According to r2SCAN-L, NiCu12Ga3 [No. 229] has a mass per unit volume of 8.83 g cm⁻³ and a N(EF) of 0.38 per eV per atom.